Computed values

Pb₃Sr₅F (space group Fmmm), N_F center, 1 in 4 / DFT (r2SCAN) / lattice constant a 12.35 Å / lattice constant b 12.37 Å / unit-cell parameter c 16.02 Å / average of the 4 shortest interatomic distances from the doping site 2.363 Å / per-atom volume change ΔV/V_0 0.807 %
Zn₂HfMg (space group Fm3̄m), Cd_Mg center, 1 in 8 / MS0 / DOS within ~0.4 eV of E_F 0.323 states/eV per atom
Cs2BaZn2S4 (space group C2/m) / B1WC / computed energy gap 3.14 eV
CuNiPtTa (space group I4̄m2), (100)-oriented surface, 7.5 Å film / EAM (force field) / surface energy 2.15 J/m^2
MoZr₄C₄ (space group I4/m) / MACE-MPA-0 (machine-learned potential) / average volume per atom 13.8 A^3/atom
CrCo3 (space group Pm-3m) / HISS (remark: doubtful: the cell isn't fully relaxed) / average volume per atom 12.7 A^3/atom
rh-indium(III) oxide, Sr_In center, 1 in 16 / r2SCAN+D3(BJ)-ATM / substitutional energy 0.13 eV
BiInTe₂ (space group R3̄m), (112̄0)-oriented surface, 4.5 Å film / PET-OMat-S (machine-learned potential) / surface energy 0.17 J/m^2
tetragonal potassium niobate, Mg_K center, 1 in 6 / DFT (PBEsol) / computed max. energy gap near E_F 1.975 eV / computed energy gap between occupied and unoccupied states 0.000 eV
Al₂CuPd₆ (space group Fmmm), (001)-oriented surface, 12.1 Å film / HSE03 / computed energy gap 0.00 eV
Au₂InSb (space group P6̄m2) / MACE-MPA-0 (machine-learned potential) / average volume per atom 23.9 A^3/atom
Cu3Au-type Cu₃Pd, Mo_Pd center, 25% Mo / LDA (VWN) / DOS within ~0.4 eV of E_F 0.635 states/eV per atom